Computed values

DFT (r2SCAN) run on CdSO4 in Cmcm, (110) surface, ending in O over S and 2 O, from the bulk band edges finished: electron affinity = 6.10 eV
r2SCAN+rVV10 with HSE06 band edges run on tetragonal In₂AgPSe₂ in I-4m2, tetragonal, P on the Se site finished: transition level above valence band (0/-1) = 0.67 eV, transition level below conduction band (0/-1) = 0.18 eV